HSE06 ΔSCF on r2SCAN geometries predicts that a Zn atom (with a share of the trapped electrons; neighbours O at 1.94, 1.99 and 2.17 Å; nearest metal In at 2.54 Å; 3.84 Å from the defect) at interstitial H (charge -1; as a hydroxyl; nearest metals Zn at 2.4 Å, In at 2.5 Å, Zn at 2.7 Å, Zn at 2.7 Å and In at 2.9 Å) in amorphous InGaZnO_x (In/Ga/Zn molar ratio 2/1/2) (remark: not checked against measurements; a learned potential made the glass; metals trap two of the electrons, and in HSE06 such forms are almost never as stable as charge +1; includes a lasting rearrangement of the glass; without the cell's charged background, about 0.2 eV higher per unit of positive charge) has a ΔE$_{B}$(Zn 2p) with respect to the pristine-film Zn average of -0.12 eV. r2SCAN ΔSCF predicts that a H$_{\mathrm{i}}$-V$_{\mathrm{Ga}}$ pair in GaInO$_{4}$Zn [P2/m] (Ga and Zn ordered in rows, charge -2, atom: Zn with 5 O at 1.96 to 2.09 Å, 3.0 Å from the defect) (remark: such values missed their lab check, which had only other elements) has a ΔE$_{B}$(Zn 2p) relative to the perfect crystal of -1.04 eV, an initial-state component of the zinc 2p XPS chemical shift, referenced to the defect-free host of -1.05 eV and a core-hole screening component of the zinc 2p XPS chemical shift vs. the defect-free crystal of 0.01 eV. HSE06 ΔSCF on r2SCAN geometries predicts that a Zn atom (neighbours O at 1.92, 1.94 and 2.01 Å; H at 1.67 Å; nearest metal Zn at 2.98 Å; 1.67 Å from the defect) at interstitial H (charge -1; as H on metal; nearest metals Zn at 1.7 Å, Ga at 1.9 Å, Zn at 2.6 Å, Ga at 2.9 Å and In at 3.0 Å) in amorphous InGaZnO_x (In/Ga/Zn molar ratio 1/2/1) (remark: not checked against measurements; a learned potential made the glass; usually not the lowest form at this charge; includes a lasting rearrangement of the glass; without the cell's charged background, about 0.2 eV higher per unit of positive charge) has a ΔE$_{B}$(Zn 2p) with respect to the pristine-film Zn average of -0.36 eV. r2SCAN ΔSCF predicts that a metal with a share of the trapped electrons at an O vacancy (charge 0) in amorphous InGaZnO_x (In/Ga/Zn molar ratio 1/1/4) (remark: not checked against measurements; a learned potential made the glass) has a mean shift in Zn 2p core-electron binding energy (ΔCEBE) across 13 sites where the atom is zinc, measured from that element's average in the defect-free film of 0.18 eV, a lowest Zn 2p binding energy shift among 13 Zn sites with respect to the Zn average in the defect-free film of -0.11 eV, a Zn 2p core-level binding energy shift relative to the Zn average in the defect-free film (maximum over 13 sites where the atom is Zn) of 0.81 eV and a 1σ spread of the Zn 2p core-level binding-energy shift over 13 sites where that atom is Zn of 0.29 eV. r2SCAN ΔSCF predicts that a Zn atom (neighbours O at 1.94, 1.97, 1.99 and 2.02 Å; nearest metal Ga at 2.86 Å; 2.21 Å from the defect) at interstitial H (charge +1; as a hydroxyl; nearest metals Zn at 2.2 Å, Zn at 2.4 Å, Zn at 2.4 Å, Ga at 2.6 Å and Zn at 2.8 Å) in amorphous InGaZnO_x (In/Ga/Zn molar ratio 1/3/6) (remark: not checked against measurements; a learned potential made the glass; includes a lasting rearrangement of the glass; without the cell's charged background, about 0.2 eV higher per unit of positive charge) has a ΔE$_{B}$(Zn 2p) with respect to the pristine-film Zn average of 0.56 eV. HSE06 ΔSCF on r2SCAN geometries gives a Zn atom (neighbours O at 1.95, 1.96, 2.04 and 2.17 Å; nearest metal Zn at 2.84 Å; 1.99 Å from the defect) at an O vacancy (charge +2; the missing O was bonded to 1 In, 1 Ga and 1 Zn; nearest metals Zn at 2.0 Å, Ga at 2.5 Å, In at 2.5 Å, Zn at 3.2 Å and Ga at 3.6 Å) in amorphous In-Ga-Zn oxide (In:Ga:Zn = 4:2:3) (remark: not checked against measurements; a learned potential made the glass; without the cell's charged background, about 0.2 eV higher per unit of positive charge) a ΔE$_{B}$(Zn 2p) with respect to the pristine-film Zn average of 1.15 eV. LAK ΔSCF on r2SCAN geometries predicts that a Zn atom (neighbours O at 1.94, 1.97, 1.99 and 2.09 Å; nearest metal Zn at 2.94 Å; 2.28 Å from the defect) at interstitial H (charge +1; as a hydroxyl; nearest metals Zn at 2.3 Å, Zn at 2.3 Å, Zn at 2.5 Å, Zn at 2.5 Å and In at 2.6 Å) in In-Zn-O in the amorphous phase (In:Zn at. ratio 1:3) (remark: not checked against measurements; a learned potential made the glass; without the cell's charged background, about 0.2 eV higher per unit of positive charge) has a ΔE$_{B}$(Zn 2p) with respect to the pristine-film Zn average of 0.42 eV.